1. bare (110) face of tungsten, reaction [C2H6N]* + HfCl4 → Cl* + [C2H6N]HfCl3 at a full inhibitor layer of tris(dimethylamino)(methyl)silane (bound by SiMe(NMe2)3 → SiC5H15N2* + C2H6N*; 1.3 per nm²), 1.48 nm² of surface per supercell: r²SCAN+rVV10 (remark: an unconfirmed saddle) Bader charge of the reacting W atom at the transition state -0.01 e, Bader charge of the reacting N atom at the transition state -1.20 e, Bader charge of the reacting Hf atom at the transition state 2.32 e, Bader charge of the reacting Cl atom at the transition state -0.72 e